DFT results

PW6B95-D3(BJ)//ωB97X-D3(BJ) gives the gas-phase ligand exchange via proton transfer MoF6 + (CH3)3CNH2 → Mo((CH3)3CNH)F5 + HF (remark: the same calculation in ωB97M-V missed its lab check on activation energies) an enthalpic barrier at 298 K from infinitely separated reactants along the singlet reaction path of 56.5 kJ mol⁻¹.

r²SCAN-D4//ωB97X-D3(BJ) predicts that the gas-phase reaction HfCpCl3 + cyclo[OSiH2OSiH2] → Hf(OSiH2OSiH2Cl)CpCl2 (second reactant: a molecular model of a siloxane ring of two Si; surface modeled: silica) (remark: not checked against measurements) has an enthalpic barrier at 298 K from infinitely separated reactants along the singlet reaction path of -36.6 kJ mol⁻¹.